Computed values

Ba2CaSe3 (space group P-3m1) by N12 → hole mass (harmonic mean over directions) 0.505 m_e, shear modulus (Hill average) 23.64 GPa, Young's modulus (Hill average) 59.41 GPa, elastic constant C11 68.07 GPa, elastic constant C12 23.76 GPa
Hg$_{4}$MgS$_{4}$Se (space group #160) by BEEF-vdW → lowest optical phonon at the zone centre (negative if imaginary) 14.35 cm⁻¹
CuFe$_{2}$MnN (space group #123) by DFT (PBEsol) → volume 10.1 Å³/atom
CuSrAs (space group #194) by r²SCAN+rVV10 → volume 22.1 Å³/atom
Ba4Mg2BiAsSb2 (space group Pm) by HSE12s+SOC (remark: without LO-TO splitting) → highest zone-center phonon 265 cm-1
AlHI (space group Immm) by DFT (PBEsol) → density 3.634 g/cm³, mean distance to the nearest neighbour 2.174 Å, lattice constant a 4.499 Å, lattice constant b 4.541 Å, lattice constant c 13.86 Å, mean distance from the Al site to its 9 nearest neighbours 3.049 Å
CdLi$_{2}$GeSe$_{4}$ (space group #121) by DFT (PBEsol) → electron effective mass 0.37 m_e
Ba2FeAgO6 (space group Fm-3m) by DFT (PBEsol) (remark: not the ground state) → density of states within about 0.2 eV of the Fermi level 0.577 states/eV per atom, spin polarisation near the Fermi level -28.98 %, shear modulus (Hill average) 60.59 GPa, Young's modulus (Hill average) 156.7 GPa, largest spin moment on one atom 2.330 μB, Poisson's ratio (Hill average) 0.293
CaTi2Ir2 (space group I4/mmm) by rSCAN → volume 19.4 Å³/atom
Sb2S2Te (space group R-3m), +1.5% biaxial strain in the (0001) plane, other dimensions held by optB86b-vdW → calculated band gap 0.68 eV
Cu$_{2}$AuNi (space group #160) by PET-OMat-S (machine-learned potential) (remark: without LO-TO splitting) → highest zone-center phonon 258 cm-1
B2ClBr5 (space group Pm), at 8 GPa by rVV10 → volume 21.3 Å³/atom
LiCaP (space group P-62m) by TASK → hole mass (harmonic mean over directions) 0.425 m_e
HfCuInSe$_{3}$ (space group #63) by optB88-vdW (remark: doubtful) → hole mass (harmonic mean over directions) 0.414 m_e
La$_{2}$Y$_{2}$PSbBi$_{2}$ (space group #10), +2.4% biaxial strain in the (100) plane by PET-MAD-S 1.6 (machine-learned potential) (remark: without LO-TO splitting) → highest zone-center phonon 200 cm-1
ZnFr$_{2}$F$_{4}$ (space group #139) by DFT (PBEsol) → lowest optical phonon at the zone centre (negative if imaginary) 46.63 cm⁻¹, mean electronic relative permittivity 2.774, long-wavelength refractive index (mean over directions) 1.665, birefringence (extraordinary less ordinary index) -0.010